Calculated properties

We ran PBEsol on SrIn2Se4 in I422 (on the lattice of CaIn2Se4) and found that its lowest optical phonon at the zone centre (negative if imaginary) is 43.23 cm⁻¹, its mean electronic relative permittivity is 7.867, its long-wavelength refractive index (mean over directions) is 2.805 and its birefringence (extraordinary less ordinary index) is 0.464. When KPN2 in Fd-3m, cubic is calculated with PBEsol, the volume is 12.9 Å³/atom.